First-principles data

crystal & symmetry & system & functional & remark & result \\
\hline
AlRu & Pm-3m & (111) equi-biaxial tensile straining with free Poisson relaxation perpendicular to the plane & r2SCAN meta-GGA & run without spin, though a magnetic state lies lower at the highest stress & out-of-plane strain at 0.8% biaxial strain -0.5 %; out-of-plane strain at 2% biaxial strain -1.2 %; out-of-plane strain at 4% biaxial strain -2.1 %; out-of-plane strain at 6% biaxial strain -2.9 %; out-of-plane strain at 8% biaxial strain -3.6 % \\
InGaZnO4 (amorphous, low density, 4.75 g/cm³) & - & Ga atom (bonded to 4 O at 1.82 to 1.91 Å), melt-quench model no. 6, without defects & r2SCAN meta-GGA & such values missed their lab check; a learned potential made the glass & C_Q(⁷¹Ga) 16.8 MHz; electric-field-gradient (EFG) asymmetry η 0.42 \\
Rh & Fm-3m & jump of one solute Sn atom into a neighboring Rh vacancy, 2.69 Å jump with fractional vector 0, 0.5, 0.5 & r2SCAN + a wind-force scattering model & this method missed its lab check; its sign is often wrong in transition metals & wind effective valence times resistivity, K, with the current parallel to the atomic jump (negative sign for a wind force along the electron flow) 66 micro-ohm cm \\
amorphous HfO2 surface bearing 6.7 OH groups per nm² & - & reaction O-H* + Ru(EtCp)2 → O-Ru(EtCp)* + EtCpH (Ru(EtCp)2 = bis(ethylcyclopentadienyl)ruthenium) at a full inhibitor layer of acetylacetone (enol) (bound by Hacac + OH* → C5H7O2* + H2O; 3.3 per nm²), less one molecule per cell,, 1.19 nm² supercell & HSE06-D3(BJ)//r2SCAN+rVV10 & not checked against measurements; one patch of a glass that a learned potential made & ΔE_rxn (separated reactants → adsorbed products) 1.91 eV \\
bare (0001) face of ruthenium & - & reaction Hf(OtBu)4 → Hf(OtBu)3* + OtBu* (Hf(OtBu)4 = tetrakis(tert-butoxo)hafnium) at a full inhibitor layer of trimethoxy(propyl)silane (bound by Si(nPr)(OMe)3 → SiC6H15O3* + ½ H2; 1.9 per nm²), 1.57 nm² slab cell, gas phase at 10 Pa & transition-state theory on rev-vdW-DF2//r2SCAN+rVV10 & not checked against measurements; from a constrained structure, not a true saddle; the final products' energy is unknown; the inhibitors move aside, over an unknown barrier; with estimated vibrations & log10(r_net / s⁻¹) per site at 150 °C, competing reactions neglected -42.9; log10(r_net / s⁻¹) per site at 250 °C, competing reactions neglected -35.7; log10(r_net / s⁻¹) per site at 350 °C, competing reactions neglected -30.8 \\
OH* → H* + O* on Ru/Si-terminated CsCl-type RuSi(110) & - & - & harmonic transition-state theory on r2SCAN+rVV10//rev-vdW-DF2 & the same calculation in rev-vdW-DF2 missed its lab check on barriers & base-10 logarithm of the forward reaction rate constant in s⁻¹ at 200 °C 1.7; base-10 logarithm of the forward reaction rate constant in s⁻¹ at 300 °C 3.5; base-10 logarithm of the forward reaction rate constant in s⁻¹ at 400 °C 4.9; common logarithm of the rate constant of the back reaction in s⁻¹ per site, at 300 °C and unit coverages 1.7 \\
In-Ga-Zn oxide (amorphous, 2:1:2 metal atomic ratio) & - & O atom (bonded to 1 In, 1 Ga and 1 Zn; to 2 In, 1 Ga and 1 Zn without the defect; 2.32 Å from the defect) at an O vacancy (charge 0; the missing O was bonded to 1 In and 2 Ga; nearest metals Ga at 1.2 Å, In at 1.9 Å, Ga at 2.1 Å, Ga at 3.3 Å and Zn at 3.4 Å) & r2SCAN meta-GGA & such values missed their lab check; a learned potential made the glass; it may ionize in a larger cell; the sign means little, as η is near 1 & C_Q (e²qQ/h) of ¹⁷O -4.38 MHz; electric-field-gradient (EFG) asymmetry η 0.94 \\
amorphous Si3N4 with 4.3×10¹⁴ cm⁻² NH2 and 4.3×10¹⁴ cm⁻² NH & - & Mo(CO)6 adsorbed on a full inhibitor layer of butyltrihydroxysilane (bound by Si(nBu)(OH)3 + NH2* → SiC4H11O3* + NH3; 3.4 per nm²), 1.16 nm² supercell & r2SCAN+rVV10 & not checked against measurements; one patch of a glass that a learned potential made; the slab has a lower form & E_ads of the molecule (negative = bound) -0.49 eV \\
HCl/Si(100) at a coverage of 5.1 HCl per nm², starting from the clean p(2×2) buckled-dimer surface & - & reaction HCl(g) → HCl(surface, split or whole), 1.18 nm² surface cell & RPBE//r2SCAN+rVV10 & r2SCAN+rVV10 missed its lab check on metals; a rebuilt layer, which a real surface needn't reach & average reaction energy from zero to this coverage -1.68 eV; average reaction energy from 3.4 per nm² to this coverage -0.26 eV \\
In-Ga-Zn oxide (amorphous, 1:1:2 metal atomic ratio) & - & In atom (bonded to 6 O; to 5 O without the defect; 3.84 Å from the defect) at an O vacancy (charge +2; the missing O was bonded to 3 In and 1 Zn; nearest metals In at 2.1 Å, In at 2.2 Å, Zn at 2.4 Å, In at 2.8 Å and Zn at 3.5 Å) & r2SCAN meta-GGA & not checked against measurements; a learned potential made the glass; includes a lasting rearrangement of the glass; without the cell's charged background, about 0.2 eV higher per unit of positive charge; with the core hole its sign may differ & initial-state contribution to the In 1s binding energy shift from the average over In atoms in the defect-free film 0.26 eV; initial-state In 1s core-level shift (CLS) from the same atom's binding energy in the pristine structure -0.16 eV \\
4H-SiC & P63mc & P on Si's site next to interstitial N, 4H polytype, charge +1, spin 1/2, on the quasi-cubic site of Si, about C1 symmetry, nucleus: Si with 4 C at 1.82 to 1.89 Å, 1.82 Å from the atom with the most spin & HSE06 hybrid DFT & the isotropic part lacks core polarization & isotropic hyperfine constant a(²⁹Si) 32.0 MHz; b(²⁹Si) (A∥ = a + 2b) 1.17 MHz \\
CsCl-type BeNi & - & DFT-r2SCAN optimised crystal structure & DFT (PBEsol) & the lattice has imaginary phonons at 295 K in one or more functionals & ballistic-limit conductance per cross-sectional area, current crossing the (001) plane 1.05 ×10¹⁵ S/m²; ballistic-limit conductance per cross-sectional area, current crossing the (110) plane 1.03 ×10¹⁵ S/m²; ballistic-limit conductance per cross-sectional area, current crossing the (111) plane 1.07 ×10¹⁵ S/m² \\
ScAl3 & Pm-3m & Fe substituting for Al at the (111) coherent twin boundary & r2SCAN meta-GGA & - & nearest-neighbour distance of Fe at the site closest to the fault plane 2.731 Å; QTAIM charge of Fe at a site remote from the fault -0.71 e; distance between Fe and its closest neighboring atom, far from the fault 2.798 Å; V_rel (far from the fault) -2.9 Å3 \\
hexagonal BN & - & Re_B defect & HSE06 hybrid DFT & spin-orbit coupling matters here, and is left out; less sure for a partly filled d or f shell; a charge may not be stable; the host's gap may be too narrow & (1−/2−) charge transition level above the VBM 5.22 eV; (1−/2−) charge transition level below the CBM 0.29 eV \\
gas-phase dissociative electron attachment e⁻ + SiMe(NMe2)2 → SiMe(NMe2) + NMe2⁻ & - & - & B2GP-PLYP-D3(BJ)//ωB97X-D3(BJ) & not checked against measurements & Eth (thermochemical, 0 K) 1.80 eV \\
polar orthorhombic (Pca21) ZrO2 with Ce on 6.25% of the cation sites & - & (111)-oriented film at -2% biaxial strain, single Zr30Ce2O64 special quasirandom structure & r2SCAN meta-GGA & not checked against measurements & unit-cell parameter a 5.253 Å; b lattice parameter 5.068 Å; c-axis lattice constant 5.101 Å \\
bare Mo(110) & - & N atom (in C5H15N2Si; bonded to 2 C and Si) of reacted SiMe2(NMe2)2 (split into C5H15N2Si (on Mo) and CH3 (on Mo)), coverage 0.89 per nm² & r2SCAN+rVV10 & other products may be lower & interatomic distance between bonded N and C atoms 1.45 Å; interatomic distance between bonded N and Si atoms 1.74 Å; vertical distance above the highest heavy atom of the adsorbate-free surface 3.7 Å \\
hydrogenated a-SiC containing 42 atom % H (Si40C44H60 supercell) & - & reaction Si-Si + HCl → Si-Cl + H-Si of one molecule with one Si-Si bond, for cleavage of one 2.4 Å bond chosen for its low TS energy, with attack on Si bound to 3 C and 1 Si, the leaving-group Si joined to 3 C and 1 Si at 96°, 101° and 118° to the cleaved bond & PBE0-D3(BJ) on r2SCAN+rVV10 geometries & not checked against measurements; the glass is a bond-switching model & insertion energy of the intact molecule from the gas phase to a site beside the bond in the empty glass -0.31 eV \\
(101) surface of α-cristobalite SiO2 with 4.9 Q³ silanols/nm² & - & band of the skeletal bend at N bonded to two C and Hf (mixed with the Hf-N stretch of N bonded to two C and Hf; the higher in wavenumber of 2 such; one mode per cell) at the reacting site after the step O-H* + Hf(NEtMe)4 → O-Hf(NEtMe)3* + HNEtMe, cell area 1.6 nm² & rev-vdW-DF2 & not checked against measurements; the product may have lower forms & out-of-plane IR intensity per cell 0.2 km/mol \\
Gd–Ce co-doped polar o-phase ZrO2 (Pca2_1) with Gd on 6.25% and Ce on 3.12% of cation sites, compensated by vacancies on 1.56% of O sites & - & stress-free, Zr29Gd2CeO63 SQS supercell, one configuration & r2SCAN+rVV10 & not checked against measurements & bulk modulus (Voigt–Reuss–Hill average) 205 GPa; shear modulus (Voigt–Reuss–Hill average) 96 GPa \\
single N atom on a pristine freestanding 1H-WS2 monolayer & - & - & HSE06-D3(BJ) on r2SCAN+rVV10 geometries & r2SCAN+rVV10 missed the one such barrier measured; bonds of the sheet break open; a trap on the path costs more to leave; the atom probably desorbs more easily than it passes; partly strain, at r2SCAN+rVV10's lattice constant & sheet-crossing barrier Eb referenced to the landing site 1.34 eV \\
a-InZnO (In:Zn = 5:1) & - & O atom (bonded to 3 In and 1 Zn at 1.88 to 2.33 Å), melt-quench model no. 1, without defects & LAK on r2SCAN geometries & such values missed their lab check; a learned potential made the glass & C_Q (e²qQ/h) of ¹⁷O 3.38 MHz \\
(B, Y)-codoped w-AlN with B on 4.17% and Y on 4.17% of cation sites & - & stress-free, Al44B2Y2N48 SQS supercell, one configuration & r2SCAN+rVV10 & - & ρ 3.416 g/cm³; ω_eff,⊥ of the polar phonons (⊥ c) 643 cm⁻¹; ω_eff,∥ of the polar phonons (∥ c) 602 cm⁻¹ \\
ionizing electron–Mo(CO)5 collision producing Mo(CO)4 + CO⁺ + 2e in the gas phase & - & - & B2GP-PLYP-D3(BJ)//ωB97X-D3(BJ) & not checked against measurements & Eth (thermochemical, 0 K) 15.70 eV \\